{"formula": "In-doped 3C-SiC (F-43m, 4.5×10²⁰ cm⁻³, 0.926% of Si sites substituted)", "case": "non-SOC calculation, ordered array of neutral impurities, host at its undoped r2SCAN lattice constants", "xc": "LAK on r²SCAN geometries", "remark": "not checked against measurements; its carriers are neither clearly free nor bound", "total magnetic moment per dopant [μB]": 0.76, "magnetic moment on the ligands of In [μB]": 0.17}